First-principles data

With rev-vdW-DF2, we obtain for the dissociation of adsorbed CH2 into adsorbed CH and H on Mo/N-terminated β-Mo2N(001) (remark: this method missed its lab check) an activation barrier from the adsorbed reactant of 0.08 eV.
Calculations on an In atom (neighbours O at 2.11, 2.11 and 2.14 Å; nearest metal Zn at 3.33 Å; 2.36 Å from the defect) with the most spin in its sphere at an O vacancy (charge +1; the missing O was bonded to 1 In, 1 Ga and 2 Zn; nearest metals Zn at 2.1 Å, Ga at 2.2 Å, In at 2.4 Å, Zn at 2.9 Å and Zn at 2.9 Å) in amorphous InGaZnO4 of low density (4.75 g/cm³) with LAK on r2SCAN geometries (remark: not checked against measurements; a learned potential made the glass; the isotropic part lacks core polarization; this form is never the stable one in HSE06) yield an isotropic ¹¹⁵In hyperfine coupling of 6823 MHz, a principal ¹¹⁵In hyperfine value (smallest in size) of 6723 MHz, a principal ¹¹⁵In hyperfine value (middle in size) of 6726 MHz and a principal ¹¹⁵In hyperfine value (largest in size) of 7021 MHz.
Calculations on gaseous TaI4 (name: tantalum tetraiodide) with ωB97M-V without VV10//ωB97X-D3(BJ) (remark: not checked against measurements) yield a mean static electronic polarizability of 28.5 Å³.
With LDA on r2SCAN geometries, we obtain for the intrinsic stacking fault on (111) in GaSb (F-43m) (under 2% compressive biaxial strain in the plane) (remark: not checked against measurements) a fault energy of 36.0 mJ/m².
Calculations on D022 NbGa3 with RPBE yield a lattice constant a of 3.856 Å and a lattice constant c of 8.867 Å. In the lab, it shows a = 3.78, c = 8.71 Å (D022).
With HSE06, we obtain for an interstitial F atom (F_i) in α-Al2O3 (#167) (in the energetically most favorable arrangement on its migration route) (remark: not checked against measurements) a lowest principal value of the elastic dipole (positive if it expands the crystal) (charge -1, Fermi level at the valence band top) of 1.0 eV, a middle principal value of the elastic dipole (positive if it expands the crystal) (charge -1, Fermi level at the valence band top) of 20.4 eV and a highest principal value of the elastic dipole (positive if it expands the crystal) (charge -1, Fermi level at the valence band top) of 20.4 eV.
Calculations on WCl5 adsorbed on the hydroxylated anatase TiO2 (001) surface (4.7 terminal OH nm⁻²) (not dissociated, surface concentration 0.78E14 cm-2) with ωB97M-V//r2SCAN+rVV10 (remark: not checked against measurements; the real surface's reconstruction is left out; a bond of the surface opens) yield an adsorption energy (negative if bound) of -2.21 eV.
With r2SCAN+rVV10, we obtain for a free-standing (101) slab of tetragonal (P42/nmc) HfO2 with 5 cation layers (3.6 × 3.6 × 5.2 Å cell setting, surface peroxide formed by adding 1 O per face per 45 Å² cell) (remark: not checked against measurements) a mean bond length of peroxide O bound to 2 cations (at the surface) of 2.24 Å and a mean Bader charge of peroxide O bound to 2 cations (at the surface) of -0.75 e.
With PBE0-D3(BJ)/SMD//B3LYP-D4 with no outer waters, we obtain for the aqueous speciation reaction [MoO2(OH)2(H2O)] + C7H6O3 = [MoO2(C7H5O3)(OH)(H2O)] + H2O (ligand, in any protonation state: salicylate) (remark: not checked against measurements, and ωB97M-V/SMD's mean absolute error on binding constants is 8.1 log units) a log10 of the equilibrium constant at 25 °C of 0.0.
With scalar-relativistic r2SCAN, we obtain for the barium–iridium neutral-atom pair in isolation (lowest electronic state found, positive when Ir carries the partial positive charge) a dipole moment (0.9 Å apart) of 0.90 D, a dipole moment (1 Å apart) of -0.93 D, a dipole moment (1.1 Å apart) of -2.63 D, a dipole moment (1.2 Å apart) of -3.75 D, a dipole moment (1.3 Å apart) of -4.35 D and a dipole moment (1.4 Å apart) of -4.70 D.
With r2SCAN+rVV10, we obtain for the etch step H2O2(g) → H2O (near the surface, with no covalent bond to it) + O (on its neighbour Si and the site's own Ge), with the surface's Si-Ge (the named bond) parted (the first reaction of H2O2 near the Ge-Si dimer bond of (*Ge)2(*SiH)GeH) on Si0.5Ge0.5(100)-2×1 capped with one H per dimer atom (1.22 nm² supercell) (remark: this method missed its lab check on barriers; another bond may react more easily; one random arrangement of the alloy) an activation barrier (from the adsorbed state) of 0.72 eV, a transition-state energy (relative to the separated reactants) of 0.46 eV, a reverse barrier of 5.24 eV and an overall barrier (largest rise from any state to a later one) of 0.72 eV.
With transition-state theory on ωB97M-V//r2SCAN+rVV10, we obtain for tricarbonyl(trimethylenemethane)ruthenium adsorbed on a full inhibitor layer of benzoic acid (bound by PhCOOH + OH* → C7H5O2* + H2O; 0.7 per nm²) on methylated a-SiO2 representing SiOCH, with surface densities of 2.8 nm⁻² for Si-CH3 and 1.4 nm⁻² for OH (surface cell area 1.45 nm²) (remark: not checked against measurements; one patch of a glass that a learned potential made; the slab may have a lower form; with estimated vibrations) a Arrhenius activation energy of molecular desorption (250 °C) of 0.54 eV, a log10 of the rate constant of molecular desorption in s⁻¹ (150 °C) of 11.1 and a log10 of the rate constant of molecular desorption in s⁻¹ (250 °C) of 12.3.